Within SOGGA, Co$_{8}$NiPt$_{2}$ [Cm] (remark: doubtful: it includes the strain energy of another functional's geometry) is found to have a mixing energy relative to Co$_{8}$Ni$_{3}$ and Co$_{8}$Pt$_{3}$ in the C2/m structure of 2.861 meV atom⁻¹.